First-principles data

compound, symmetry, system, method, remark, common logarithm of the vacancy content per matrix atom that puts half of the Br in Br–vacancy complexes at 100 °C, common logarithm of the vacancy content per matrix atom that puts half of the Br in Br–vacancy complexes at 400 °C, common logarithm of the vacancy content per matrix atom that puts half of the Br in Br–vacancy complexes at 800 °C
TiSi2, Fddd, one Br atom captured by the Si monovacancy, RPBE on rescaled r2SCAN geometries, not checked against measurements, -62.5, -34.7, -21.8